Calculated properties

Formula; Space group; System; Functional; m_e* [m_e]
ordered W0.75Mo0.25Te2; P-6m2; -; GLLB-SC; 0.48
Si2GeO6; C222; -1% biaxial strain in the (100) plane; DFT-PBEsol; 0.54
ordered In0.4Ga0.6P0.4As0.6; Imm2; -; DFT-r2SCAN; 0.06
ordered CuIn0.5Ga0.5O2; P-3m1; -; DFT-PBE; 0.47